Simulation summary

1. WGa$_{12}$Al$_{6}$ [#148]: r²SCAN average Bader volume per W atom 26.5 Å3, average Bader volume per Ga atom 20.1 Å3, average Bader volume per Al atom 11.3 Å3
2. BaCoWO$_{6}$ [#5]: r²SCAN+U average Bader volume per Ba atom 25.4 Å3, average Bader volume per Co atom 6.8 Å3, average Bader volume per W atom 8.7 Å3, average Bader volume per O atom 14.6 Å3
3. GaTeSe$_{2}$ [#1]: r²SCAN+rVV10 average Bader volume per Ga atom 14.9 Å3, average Bader volume per Te atom 33.0 Å3, average Bader volume per Se atom 33.7 Å3
4. BaSrTcO4 [I4mm]: r²SCAN average Bader volume per Ba atom 22.2 Å3, average Bader volume per Sr atom 17.1 Å3, average Bader volume per Tc atom 10.2 Å3, average Bader volume per O atom 13.4 Å3